Within HSE06, ordered CsI<sub>0.75</sub>Cl<sub>0.25</sub> [P4/mmm] is found to have a calculated E<sub>g</sub> of 4.93 eV.